DFT results

In experiments on BaLa2CuO5 (La 422-phase, tetragonal P4/mbm), the saturation moment per atom is 0.95 μB (per Cu atom). At the r²SCAN+U level, BaLa₂CuO₅ (barium lanthanum copper oxide) (I4cm, No. 108) shows a Js of 0.084 T.
At the r²SCAN level, Mn₆Ga₂C (manganese gallium carbide) (P4/mmm, No. 123) shows a Js of 0.49 T and a spin polarization at EF of -17 %.
According to r²SCAN, Sc₃ZrIn intermetallic (C2/m, No. 12) has a Js of 0.096 T and a spin polarization at EF of 28 %.
At the r²SCAN+rVV10 level, La₆ZnSb₂ (lanthanum zinc antimonide) (P6̄2m, No. 189) shows a Js of 0.23 T and a spin polarization at EF of 38 %.
According to r²SCAN, Ba8ZnGa2 (C2/m) has a Js of 0.023 T and a spin polarization at EF of 40 %.
According to r²SCAN, Sc₂Mn₅AlB₂ (scandium manganese aluminum boride) (P4/mbm, No. 127) has a Js of 1.10 T and a spin polarization at EF of -40 %.
At the r²SCAN level, Mn₆C₂N (P3̄1m, No. 162) shows a Js of 1.96 T and a spin polarization at EF of -38 %.
At the r²SCAN level, Fe₂Ni₅ intermetallic (C2/c, No. 15) shows a Js of 1.46 T and a spin polarization at EF of -67 %.
At the r²SCAN level, C14 Ru₂Yb shows a Js of 0.24 T and a spin polarization at EF of -41 %.
At the r²SCAN+U level, UGeMoO6 (P42nm) shows a Js of 0.43 T.
At the r²SCAN level, Li₂EuScF₈ (lithium europium scandium fluoride) (I4̄, No. 82) shows a Js of 0.51 T.
At the r²SCAN level, VMnP (P-62m) shows a Js of 0.24 T and a spin polarization at EF of 9 %.
According to r²SCAN, RbNpO3 (Pm-3m) has a Js of 0.29 T and a spin polarization at EF of 100 %.
At the r²SCAN level, Y₄IrTe (yttrium iridium telluride) (Pnma, No. 62) shows a Js of 0.031 T and a spin polarization at EF of 0.0 %.
At the r²SCAN level, Ta₅MnFe₄ intermetallic (P4/mmm, No. 123) shows a Js of 0.31 T and a spin polarization at EF of 67 %.
At the r²SCAN+rVV10 level, UBr2F (R3m) shows a Js of 0.33 T.